Simulation summary

crystal & theory & remark & thermochemical threshold energy at 0 K [eV] \\
\hline
formation of the CO⁺/W(CO)$_3$(PF$_3$)⁻ ion pair in electron collisions with free W(CO)$_4$(PF$_3$) molecules & PBE0-D3(BJ)//ωB97X-D3(BJ) & not checked against measurements & 13.88 \\
gas-phase dissociative ionization e⁻ + RhCp(C2H4)(CO) → Rh(C2H4)(CO)⁺ + Cp + 2 e⁻ & B2GP-PLYP-D3(BJ)//ωB97X-D3(BJ) & not checked against measurements; a ground state's spin is unsure & 11.29 \\
gas-phase dissociative electron attachment e⁻ + SiCl2(NEtMe) → SiCl2⁻ + NEtMe & B2GP-PLYP-D3(BJ)//ωB97X-D3(BJ) & not checked against measurements & 1.15 \\
the gas-phase dissociative ionization e⁻ + LaCl3(PH3) → LaCl3 + PH3⁺ + 2 e⁻ & B2GP-PLYP-D3(BJ)//ωB97X-D3(BJ) & not checked against measurements & 10.49 \\
gas-phase dissociative ionization e⁻ + LaMe3 → LaMe2⁺ + CH3 + 2 e⁻ & r2SCAN-D4//ωB97X-D3(BJ) & not checked against measurements & 7.70 \\
the gas-phase dissociative ionization e⁻ + RuH2Cl → RuHCl⁺ + H + 2 e⁻ & CCSD(T)//ωB97X-D3(BJ) & not checked against measurements; a species has a lower, rearranged form & 10.99 \\
gas-phase dissociative ionization e⁻ + GaMeI2 → GaMeI + I⁺ + 2 e⁻ & B2GP-PLYP-D3(BJ)//ωB97X-D3(BJ) & not checked against measurements & 13.39 \\
electron-impact cracking of SnCl(NH$_2$) gas to SnCl⁺ + NH$_2$ + 2e⁻ & PBE0-D3(BJ)//ωB97X-D3(BJ) & not checked against measurements & 10.36 \\
the gas-phase ion-pair formation e⁻ + ClNO → NCl⁺ + O⁻ + e⁻ & r2SCAN-D4//ωB97X-D3(BJ) & not checked against measurements & 14.89 \\
gas-phase dissociative ionization e⁻ + Sn(NEtMe)3 → Sn(NEtMe)2⁺ + NEtMe + 2 e⁻ & r2SCAN-D4//ωB97X-D3(BJ) & not checked against measurements & 7.55 \\
gas-phase ion-pair formation e⁻ + HfCp2Cl → HfCp2⁺ + Cl⁻ + e⁻ & r2SCAN-D4//ωB97X-D3(BJ) & not checked against measurements & 7.24 \\
reaction MoSF$_4$(g) + e⁻ → MoSF$_3$⁻(g) + F(g) & ωB97M-V//ωB97X-D3(BJ) & not checked against measurements & 1.59 \\